[r2SCAN+rVV10] (0001)-oriented wurtzite Al0.67Sc0.33N between short-circuited titanium-terminated TiN(111) electrodes, 8 cation planes thick, ordered alloy with zigzag chains of the rarer cation, rock-salt TiN strained to fit the film, single domain, with 1/3 F added for each outermost cation at its top interface, polarized away from the top interface, planes counted from the interface that the polarization points away from (remark: not checked against measurements; the electrode is strained by up to 5.6%; an interface reacted): DOS at the Fermi level in cation layer 7 = 0.0088 per eV per cation, DOS at the Fermi level in cation layer 8 = 0.029 per eV per cation
[r2SCAN+rVV10] orthorhombic (Pca2_1) Hf0.5Zr0.5O2(001) ferroelectric capacitor with W(110) electrodes at zero bias, film 8 cation planes thick, ordered alloying, bcc W at the film's in-plane lattice constant, sharp monodomain, cubic fluorite reference for P, P oriented bottom to top, one H interstitial between cation planes 1 and 2 (bottom-up count), one per 79 Å², neutral supercell, planes counted from the interface at the tail of the polarization (remark: not checked against measurements): DOS at the Fermi level in cation layer 7 = 0.0081 per eV per cation, DOS at the Fermi level in cation layer 8 = 0.21 per eV per cation